First-principles data

The neutral zirconium vacancy (11-fold site) in zirconium cobalt selenide Zr₆CoSe₂ (space group P31m, No. 157) (27-site supercell, all Δμ = 0 relative to the elemental phases) was studied in r²SCAN, where its ΔE_f equals 1.81 eV.

Within DFT-LDA, neutral antisite palladium on the germanium sublattice in barium palladium germanide BaPd₂Ge (space group P6₃/mmc, No. 194) (32-site supercell, all Δμ = 0 relative to the elemental phases) (remark: doubtful: it includes the strain energy of another functional's geometry) is found to have a ΔE_f of 0.96 eV.

Within HSE, a neutral Ga vacancy (next to 1 Ga, 2 Ir and 2 Rh) in La2IrRh3Ga4 (space group P-4m2) (30-atom cell, from the pure elements) (remark: doubtful: it includes the strain energy of another functional's geometry) is found to have a ΔE_f of 2.73 eV.

The neutral fluorine interstitial in MnTe₂S₆ (space group C2/m, No. 12) (27-site supercell, all Δμ = 0 relative to the elemental phases) was studied in DFT-LDA (remark: doubtful: it includes the strain energy of another functional's geometry), where its ΔE_f equals -1.62 eV.